[PBE] Si2CGe (space group P-4m2): volume per atom = 15.3 Å^3/atom
[PBEsol] TaAsO (space group C2/m): volume per atom = 20.1 Å^3/atom
[r2SCAN] CoRh2O4 (space group Fd-3m), +1% biaxial strain in the (001) plane: volume per atom = 11.1 Å^3/atom
[PBEsol] Cs2KLiCl4 (space group P4mm): volume per atom = 34.4 Å^3/atom